Crystal & Space group & System & Functional & Energy relative to the unstrained cell [meV/atom] & Uniaxial stress, positive in tension [GPa] \\
\hline
PdNiAs & P-62m & +3.6% uniaxial strain along [11-20], other dimensions held & PET-MAD-S 1.6 (machine-learned potential) & 10.11 & 6.231 \\